First-principles data

[r²SCAN] hafnon (HfSiO4), hydrogen-boron pair (H_{i}–B_{Si}), most stable configuration of each charge state (remark: the pair may not be bound; not checked against measurements): relaxation volume for q = -2, E_F at the VBM = 3.2 Å^3, relaxation volume (charge state -2, electron reservoir at the CBM) = -4.7 Å^3, ∂E^f/∂ε_biax, (001) plane, tensile ε > 0, q = -2, E_F = VBM = -7 meV/%, rate of change of the formation energy with uniaxial-stress tensile strain along [100], q = -2, Fermi energy at the valence band edge, lowest value over orientations = -32 meV/%, maximum strain derivative of the defect formation energy over orientations, uniaxial tension along [100], charge state -2, Fermi level at the VBM = 26 meV/%
[DD-r2SCAN] InGaZnO4 (P2/m), oxygen self-interstitial, cation-ordered supercell, global-minimum configuration found per charge state (remark: not checked against measurements): relaxation volume for q = -2, E_F at the VBM = 5.6 Å^3, relaxation volume (charge state -2, electron reservoir at the CBM) = -1.8 Å^3, ∂E^f/∂ε_biax, (001) plane, tensile ε > 0, q = -2, E_F = VBM = -284 meV/%, linear coefficient of E_f(ε) for uniaxial stress in the [100] direction, ε > 0 in tension, charge state -2, ε_F at the VBM = -53 meV/%
[DD-r2SCAN] monoclinic HfO2 (P21/c), iridium in an interstitial position, most stable configuration of each charge state (remark: not checked against measurements): relaxation volume for q = +1, E_F at the VBM = 12.1 Å^3, relaxation volume (charge state +1, electron reservoir at the CBM) = 13.3 Å^3, ∂E^f/∂ε_biax, (001) plane, tensile ε > 0, q = +1, E_F = VBM = -257 meV/%, linear coefficient of E_f(ε) for uniaxial stress in the [100] direction, ε > 0 in tension, charge state +1, ε_F at the VBM = -163 meV/%
[r²SCAN] Cu2Al3 (P-3m1), chlorine in an interstitial position (remark: another form has nearly the same energy): relaxation volume in a 180-site supercell = 20.2 Å^3, nearest defect atom–Al distance = 2.29 Å, Q_Bader(Cl), defect atom = -1.18 e
[r²SCAN] fluorite-type CoSi2 (Fm-3m), Ru on Co's site (remark: not checked against measurements): relaxation volume = 7.2 Å^3, strain derivative of the formation energy under tensile biaxial strain in the (001) plane = -70 meV/%, strain derivative of the defect formation energy under uniaxial tension along [100] = -22 meV/%
[HSE06] beta-Si3N4 (P63/m), substitutional osmium on the silicon site, most stable configuration of each charge state (remark: not checked against measurements): relaxation volume for q = +1, E_F at the VBM = 6.6 Å^3, relaxation volume (charge state +1, electron reservoir at the CBM) = 8.8 Å^3
[HSE06] zinc-blende Si0.5Ge0.5, substitutional rhodium on the silicon site, ordered alloy, lowest-energy configuration for each charge state (remark: the same atoms are lower as another defect; the spin is unsure; not checked against measurements): relaxation volume for q = -1, E_F at the VBM = -2.7 Å^3, relaxation volume (charge state -1, electron reservoir at the CBM) = 0.1 Å^3, min. slope of formation energy vs. (001) biaxial tensile strain across orientational variants of the defect, q = -1, E_F = VBM = -64 meV/%, largest (most positive) strain derivative of the formation energy among defect orientations, (001) biaxial tension, charge state -1, Fermi level at the valence band maximum = 60 meV/%, rate of change of the formation energy with uniaxial-stress tensile strain along [110], q = -1, Fermi energy at the valence band edge, lowest value over orientations = -122 meV/%, maximum strain derivative of the defect formation energy over orientations, uniaxial tension along [110], charge state -1, Fermi level at the VBM = 60 meV/%
[r²SCAN] Cu (Fm-3m), substitutional tantalum atom: relaxation volume in a 216-site supercell = 8.1 Å^3, nearest defect atom–Cu distance = 2.59 Å, Q_Bader(Ta), defect atom = 1.17 e
[r²SCAN] β-SiC, substitutional nickel on the silicon site, most stable configuration of each charge state (remark: not checked against measurements): V_rel (q = 0) = 1.5 Å^3, rate of change of formation energy with (001) in-plane biaxial tensile strain at charge 0 = -29 meV/%, strain derivative of the defect formation energy for uniaxial stress along [110] (tensile strain positive), charge state 0, minimum over defect orientations = -15 meV/%, highest slope of formation energy vs. tensile strain among defect orientations, uniaxial stress along [110], charge 0 = -15 meV/%
[r²SCAN] Cu2O (Pn-3m), substitutional nitrogen on the oxygen site, most stable configuration of each charge state (remark: not checked against measurements): relaxation volume for q = -1, E_F at the VBM = -1.8 Å^3, relaxation volume (charge state -1, electron reservoir at the CBM) = -4.7 Å^3, ∂E^f/∂ε_biax, (001) plane, tensile ε > 0, q = -1, E_F = VBM = 4 meV/%, linear coefficient of E_f(ε) for uniaxial stress in the [110] direction, ε > 0 in tension, charge state -1, ε_F at the VBM = 1 meV/%
[PBEsol] ZnO, vacancy-carbon pair (V_{O}–C_{O}), in the lowest-energy configuration along its migration path (remark: a rival form or path lies close; not checked against measurements): V_rel (q = 0) = 4.7 Å^3
[RPBE] B1 TiC, fluorine in an interstitial position, in the lowest-energy configuration along its migration path (remark: a rival form or path lies close; not checked against measurements): relaxation volume = 11.7 Å^3
[HSE06] zinc-blende InP (F-43m), P on In's site next to interstitial H, in its lowest form at each charge: relaxation volume for q = +1, E_F at the VBM = -2.6 Å^3, relaxation volume (charge state +1, electron reservoir at the CBM) = 11.6 Å^3, ∂E^f/∂ε_biax, (001) plane, tensile ε > 0, q = +1, E_F = VBM = 10 meV/%, rate of change of the formation energy with uniaxial-stress tensile strain along [110], q = +1, Fermi energy at the valence band edge, lowest value over orientations = -31 meV/%, maximum strain derivative of the defect formation energy over orientations, uniaxial tension along [110], charge state +1, Fermi level at the VBM = 41 meV/%
[r²SCAN] GaN, platinum in an interstitial position, in the lowest-energy configuration along its migration path (remark: not checked against measurements): V_rel (q = 0) = 22.8 Å^3
[RPBE] Al, platinum–vacancy pair (V_{Al}–Pt_{Al}), in the lowest-energy configuration along its migration path (remark: the same calculation in PBEsol missed its lab check): relaxation volume = -11.4 Å^3
[HSE06] AlN, substitutional tungsten on the aluminum site, most stable configuration of each charge state (remark: not checked against measurements): relaxation volume for q = +3, E_F at the VBM = 7.0 Å^3, relaxation volume (charge state +3, electron reservoir at the CBM) = 28.0 Å^3, ∂E^f/∂ε_biax, (001) plane, tensile ε > 0, q = +3, E_F = VBM = 107 meV/%, linear coefficient of E_f(ε) for uniaxial stress in the [100] direction, ε > 0 in tension, charge state +3, ε_F at the VBM = 38 meV/%
[DD-r2SCAN] Si, iron-aluminum pair (Fe_{i}–Al_{Si}), most stable configuration of each charge state: relaxation volume for q = +1, E_F at the VBM = 10.1 Å^3, relaxation volume (charge state +1, electron reservoir at the CBM) = 7.4 Å^3, min. slope of formation energy vs. (001) biaxial tensile strain across orientational variants of the defect, q = +1, E_F = VBM = -81 meV/%, largest (most positive) strain derivative of the formation energy among defect orientations, (001) biaxial tension, charge state +1, Fermi level at the valence band maximum = -76 meV/%, rate of change of the formation energy with uniaxial-stress tensile strain along [110], q = +1, Fermi energy at the valence band edge, lowest value over orientations = -55 meV/%, maximum strain derivative of the defect formation energy over orientations, uniaxial tension along [110], charge state +1, Fermi level at the VBM = -16 meV/%
[r²SCAN] alpha-quartz SiO2, nitrogen-arsenic pair (N_{O}–As_{Si}), most stable configuration of each charge state (remark: not checked against measurements): V_rel (q = 0) = 0.6 Å^3, rate of change of formation energy with (001) in-plane biaxial tensile strain at charge 0 = 2 meV/%, strain derivative of the defect formation energy for uniaxial stress along [100] (tensile strain positive), charge state 0, minimum over defect orientations = -4 meV/%, highest slope of formation energy vs. tensile strain among defect orientations, uniaxial stress along [100], charge 0 = 11 meV/%
[PBEsol] MnP-type NiSi, vacancy-palladium pair (V_{Ni}–Pd_{Ni}), in the lowest-energy configuration along its migration path (remark: a rival form or path lies close; not checked against measurements): relaxation volume = 1.0 Å^3
[r²SCAN] Al3Ta (I4/mmm), off-center substitutional Cl at the Al site, Al site, Wyckoff position 4d, Al3Ti-type (D0_22): relaxation volume in a 256-site supercell = 9.4 Å^3, nearest defect atom–Ta distance = 2.49 Å, off-center displacement of the Cl defect atom = 0.75 Å, Q_Bader(Cl), defect atom = -1.08 e
[r²SCAN] Al3Li (Pm-3m), interstitial Cl (remark: a host atom left its site as it relaxed): relaxation volume in a 216-site supercell = 31.7 Å^3, nearest defect atom–Al distance = 2.26 Å, Q_Bader(Cl), defect atom = -1.27 e
[r²SCAN] c-BN, cobalt in an interstitial position, in the lowest-energy configuration along its migration path (remark: a rival form or path lies close; not checked against measurements): V_rel (q = 0) = 16.5 Å^3
[PBEsol] TiN, titanium-site vacancy (remark: not checked against measurements): relaxation volume = -3.1 Å^3, strain derivative of the formation energy under tensile biaxial strain in the (001) plane = 93 meV/%, strain derivative of the defect formation energy under uniaxial tension along [100] = 39 meV/%
[r²SCAN] α-Al2O3 (R-3c), Si on Al's site next to a vacancy of Al, in its lowest form at each charge (remark: not checked against measurements): V_rel (q = 0) = -1.1 Å^3